DFT results

formula	symmetry	case	method	remark	ionization potential [eV]
Sr₂AuBi(110) surface	No. 225	t_film = 5.6 Å	GGA-PBEsol	-	3.08
InAlBi₂(110) surface	No. 122	t_film = 9.3 Å	GGA-PBEsol	-	4.28
RbTlS(112̄0) surface	No. 156	t_film = 10.7 Å	HSE	-	4.16
germanium(II) oxide (GeO)	-	Al substituting for Ge (Al_Ge) in a sheet, x_Al = 12.5%	GGA-PBEsol	doubtful	4.12
Al₂PAs(110) surface	No. 122	t_film = 7.9 Å	HLE16	-	6.91
Pt₂SSe₂Te	No. 4	freestanding sheet, number of layers: 1	rev-vdW-DF2	doubtful	5.63
H3CdSI3	P1	sheet, 1 layer	r2SCAN+D3(BJ)	doubtful	6.14
ZrTi₂Sn₂Se₁₀	No. 12	freestanding sheet, number of layers: 1	rVV10	-	5.69
Cd₂ZnS₂Te(010) surface	No. 44	t_film = 8.4 Å	HSE	-	5.58
LaPtAs	-	(110) film, about 7 Å thick (on the ordered crystal's own axes)	HSE	-	3.74
NaAgF₂(100) surface	No. 12	t_film = 13.6 Å	HSEsol	-	6.91
K2NiF4-type C2S(100) surface	No. 139	t_film = 5.3 Å	r2SCAN+D3(BJ)	-	4.04